Computed values

Q: What does PBEsol give for PtTi3Si4 in Pm?
A: The density of states within about 0.2 eV of the Fermi level is 0.632 states/eV per atom.

Task: estimate the r2SCAN result for Ni2Co in P-3m1.
Answer: density of states within about 0.2 eV of the Fermi level 1.011 states/eV per atom, mean Fermi velocity 3.579 10⁵ m/s, spin polarisation near the Fermi level -72.90 % and largest spin moment on one atom 1.914 μB